| formula | space group | theory | remark | result |
|---|---|---|---|---|
| La₂Pt₄AgAl₃ | P4̄m2 | DFT (r2SCAN) | - | average Bader volume per La atom 21.0 Å³; average Bader volume per Pt atom 28.2 Å³; average Bader volume per Ag atom 19.2 Å³; average Bader volume per Al atom 8.0 Å³ |
| Rb2PtF4 | P4/mmm | DFT (r2SCAN) | - | density-of-states mass of conduction electrons 5.2 m0; effective DOS Nc (T = 300 K) 3e+20 cm⁻³; energy offset of the second conduction band from the first 2.19 eV; hole effective mass mp* 1.2 m0; m*_DOS,h 9.1 m0; Nv at 300 K 6.8e+20 cm⁻³ |
| Tl₃PbCu₂F₉ | C2 | r2SCAN+U | - | magnitude of the Cu spin magnetic moment with spin-orbit coupling 0.78 μB |
| C22H16N2 | P-1 | r2SCAN+rVV10 shifted to the HSE06 gap | - | n∞ 1.91; ε_inf 3.65; RI at 589 nm 2.02; optical birefringence (λ → ∞) 0.762; double refraction for 589 nm light 0.955; direct absorption onset at α = 1 μm⁻¹ 3.40 eV |
| Ta₂Co₂RuIrZn₂ | P4̄m2 | DFT (r2SCAN) | - | average Bader volume per Ta atom 13.0 Å³; average Bader volume per Co atom 12.6 Å³; average Bader volume per Ru atom 17.7 Å³; average Bader volume per Ir atom 20.1 Å³; average Bader volume per Zn atom 11.1 Å³ |
| K₂CaCeO₄ | P2/m | r2SCAN shifted to the HSE06 gap | - | n∞ 1.84; ε_inf 3.37; RI at 589 nm 1.87; optical birefringence (λ → ∞) 0.146; double refraction for 589 nm light 0.163; Vd 29 |
| C₁₆H₁₂B₂Mn₂O₆ | P2₁/c | r2SCAN+rVV10 | - | E_form -0.29 eV atom⁻¹ |
| Au₂Al | Pnma | DFT (r2SCAN) | - | stiffness matrix element C44 41.5 GPa; stiffness matrix element C55 45.8 GPa; stiffness matrix element C66 26.8 GPa |
| KAuBrCl₂ | C2/m | r2SCAN+rVV10 | - | E_form -1.12 eV atom⁻¹ |
| Ir₅CuGa₄ | P4/mmm | DFT (r2SCAN) | metallic, and in good metals electrons carry most of the heat | Pugh ratio (K/G) 2.68; longitudinal wave speed cL 4.83 km/s; vt 2.41 km/s; vm 2.70 km/s; Debye temp. 337 K; theoretical minimum κL 0.94 W/m·K |
| C₁₅H₁₉ClN₂Pd | P1̄ | r2SCAN+rVV10 | - | calculated direct gap Eg^dir 2.33 eV |
| TiRhIr₂ | P4/mmm | DFT (r2SCAN) | - | modulus of rigidity 170 GPa; Young modulus 429 GPa; Poisson's ratio σ 0.26; mass per unit volume 15.7 g/cm^3; B 297 GPa; elastic anisotropy (universal index) 0.60 |